Calculated properties

Compound	Symmetry	System	Theory	Remark	Result
Ba2MgIn3	Cm	+1.5% biaxial strain parallel to (001), zero out-of-plane strain	r²SCAN+SOC	-	DOS near EF (about ±0.2 eV) 0.491 states/eV per atom
MoVC2	P63/mmc	-	HSE06	-	DOS near EF (about ±0.2 eV) 0.552 states/eV per atom
delta-Sb2Te	-	+1.5% biaxial strain parallel to (10-10), zero out-of-plane strain	OFR2	-	DOS near EF (about ±0.2 eV) 0.062 states/eV per atom
FeMn3B2	Fmm2	under biaxial strain of +1% in the (001) plane	HSE12s	-	DOS near EF (about ±0.2 eV) 0.273 states/eV per atom; strain energy 3.718 meV per atom; mean biaxial stress (tension positive) 7.014 GPa
Ca2PtInN	P4/mmm	-	HSE06	-	DOS near EF (about ±0.2 eV) 0.438 states/eV per atom; G_Hill 37.41 GPa; VRH-averaged elastic modulus E 96.36 GPa; c11 129.6 GPa; c12 10.40 GPa; c13 71.70 GPa
YCuNiB2C	I-4m2	-	LDA	-	DOS near EF (about ±0.2 eV) 0.470 states/eV per atom
Mg4PdAl	I422	-	SCAN	-	DOS near EF (about ±0.2 eV) 0.304 states/eV per atom
NbCu2Al	P4mm	-	PBEsol	-	DOS near EF (about ±0.2 eV) 0.345 states/eV per atom; mean carrier speed at the Fermi energy 5.949 10⁵ m/s; G_Hill 68.31 GPa; VRH-averaged elastic modulus E 179.3 GPa; c11 238.8 GPa; c12 108.9 GPa
Si3Te4	R-3m	-	r2SCAN	doubtful	DOS near EF (about ±0.2 eV) 0.390 states/eV per atom
ordered Ta0.5Nb0.5Mn	P4/mmm	-	r²SCAN+SOC	-	DOS near EF (about ±0.2 eV) 0.275 states/eV per atom
TiRh2	Cmmm	under biaxial strain of +0.5% in the (001) plane	LDA (VWN)	-	DOS near EF (about ±0.2 eV) 0.710 states/eV per atom
MgYCu2	P4/mmm	keeping the MgScCu2 lattice	SCAN	-	DOS near EF (about ±0.2 eV) 0.480 states/eV per atom; mean carrier speed at the Fermi energy 6.373 10⁵ m/s
Ti2WAl5	Pmmm	-	MS-PBEl	-	DOS near EF (about ±0.2 eV) 0.553 states/eV per atom
Pt3Ir3GeSi2	P-62m	-	r²SCAN+SOC	-	DOS near EF (about ±0.2 eV) 0.653 states/eV per atom
SrAuAs	P-6m2	on the lattice of SrAuP	MS-PBEl	-	DOS near EF (about ±0.2 eV) 0.288 states/eV per atom; mean carrier speed at the Fermi energy 4.260 10⁵ m/s
ordered Sn0.5Ge0.5	Cm	-	r2SCAN	-	DOS near EF (about ±0.2 eV) 0.081 states/eV per atom
BaRuAsO6	P312	-	LDA (VWN)	not the ground state	DOS near EF (about ±0.2 eV) 0.487 states/eV per atom; spin polarization near EF 41.43 %; largest atomic spin magnetic moment 1.337 Bohr magnetons
Sc2GaP	Cmcm	+1% biaxial strain parallel to (001), zero out-of-plane strain	optPBE-vdW	-	DOS near EF (about ±0.2 eV) 0.584 states/eV per atom; strain energy 2.019 meV per atom; mean biaxial stress (tension positive) 1.728 GPa
ordered W0.8Mo0.2C	P-6m2	-	r2SCAN	-	DOS near EF (about ±0.2 eV) 0.142 states/eV per atom
PdPtNi2Ge2	P4mm	-	rSCAN	-	DOS near EF (about ±0.2 eV) 0.182 states/eV per atom
Zr6HfAl	P-6m2	keeping the Ti6HfAl lattice	r2SCAN	-	DOS near EF (about ±0.2 eV) 0.570 states/eV per atom
LaGa2Ge2	P-3m1	-	r2SCAN	-	DOS near EF (about ±0.2 eV) 0.353 states/eV per atom; direction-averaged ωp 4.101 eV; ab-plane unscreened plasma frequency 4.828 eV; c-axis Drude plasma frequency 1.961 eV; direction-averaged resistivity scaling figure of merit (ρ0λ) 20.79 10⁻¹⁶ Ω m²; ρ0λ within the basal plane 15.45 10⁻¹⁶ Ω m²
rock-salt ZrC	-	under biaxial strain of -3% in the (110) plane	r2SCAN	-	DOS near EF (about ±0.2 eV) 0.131 states/eV per atom; strain energy 39.86 meV per atom; mean biaxial stress (tension positive) -17.03 GPa
NiIn2	P4/mmm	-	BEEF-vdW	-	DOS near EF (about ±0.2 eV) 0.545 states/eV per atom; mean carrier speed at the Fermi energy 7.036 10⁵ m/s; G_Hill 31.88 GPa; VRH-averaged elastic modulus E 82.75 GPa; c11 119.0 GPa; c12 30.35 GPa